{"compound": "LuScCr₄Si₄", "space_group": "P2₁/m, No. 11", "method": "DFT (r2SCAN)", "atomic volume [Å^3/atom]": 15}
{"compound": "Cu₆In", "space_group": "Imma, No. 74", "method": "DFT (r2SCAN)", "theoretical density [g/cm3]": 8.96, "formation energy with respect to competing phases [meV/atom]": 21, "atomisation energy per atom [eV per atom]": 3.68, "electronic density of states at the Fermi level N(E_F) [per eV per atom]": 0.28}
{"compound": "CoRu₂", "space_group": "R3̄m, No. 166", "method": "DFT (r2SCAN)", "remark": "the magnetic order is undecided", "net magnetic moment μ [Bohr magnetons per atom]": 0.6}
{"compound": "KV₂I₆", "space_group": "C2/m, No. 12", "method": "r2SCAN+U+rVV10", "shear modulus G [GPa]": 8, "tensile modulus [GPa]": 20}
{"compound": "La2CoSn4", "space_group": "Amm2", "system": "wavelength: 633, thickness: 10", "method": "r2SCAN, for the best-conducting or the mean polarisation", "remark": "above a zero of ε1 at 0.53 eV that is too damped to count", "energy ħω_pl of the lowest plasma resonance (highest-conductivity or mean polarisation) [eV]": 13.18}
{"compound": "In2C", "space_group": "P2/m", "method": "DFT (r2SCAN)", "E_form [eV per atom]": 0.0}
{"compound": "LaSnTaO₆", "space_group": "P2₁/c, No. 14", "method": "r2SCAN+rVV10", "atomic volume [Å^3/atom]": 13}
{"compound": "trilithium arsenide (Li₃As)", "space_group": "P6₃/mmc, No. 194", "method": "SCAN", "E_form [eV per atom]": -0.8, "measured": "formation enthalpy = -340 kJ/mol"}
{"compound": "BaMnNi₃ZnInGeAs", "space_group": "P4/nmm, No. 129", "method": "DFT (r2SCAN)", "shear modulus G [GPa]": 31, "tensile modulus [GPa]": 82}
{"compound": "ZrPt₃Si", "space_group": "P4/nmm, No. 129", "method": "DFT (r2SCAN)", "atomic volume [Å^3/atom]": 16}
{"compound": "Ba₂NiThO₆", "space_group": "Fm3̄m, No. 225", "method": "DFT (r2SCAN)", "E_form [eV per atom]": -2.7}
{"compound": "lead nickelate (PbNiO₃)", "space_group": "Fd3̄m, No. 227", "method": "DFT (r2SCAN)", "theoretical density [g/cm3]": 8.81, "formation energy with respect to competing phases [meV/atom]": 240, "atomisation energy per atom [eV per atom]": 4.05, "electronic density of states at the Fermi level N(E_F) [per eV per atom]": 0.49}